When SmCrTeO6 [P-31c] is calculated with r2SCAN+U, the bulk-to-shear modulus ratio is 2.14, the longitudinal wave velocity is 6.46 km s⁻¹, the transverse speed of sound is 3.46 km s⁻¹, the average speed of sound is 3.87 km s⁻¹, the Debye characteristic temperature is 493 K and the κph,min is 1.4 W/mK.

When the 121Sb Mössbauer spectrum of Pt12Al3Sb [P4/mmm] is calculated with r2SCAN, the δ(Sb) relative to InSb is 0.27 mm/s, the Sb quadrupole coupling constant is -2.81 mm/s, the electric field gradient Vzz at Sb is 6.42 ×10²¹ V/m² and the ηQ(Sb) is 0.00.

When ZrIr [P2_1/m] is calculated with r2SCAN, the PDOS(EF) of zirconium 4d orbitals per eV per atom of Zr is 0.60 and the PDOS(EF) of iridium 5d orbitals per eV per atom of Ir is 0.23.

We ran r2SCAN on V3MnRu2 [P4/mmm] and found that its magnetization M is 0.16 Bohr magnetons per atom.